* wolframite-type TaScO4 (P2/c), -0.5% [100] uniaxial strain: PET-OMat-S (machine-learned potential) strain energy E_s 0.144 meV per atom, uniaxial stress σ (positive in tension) -0.779 GPa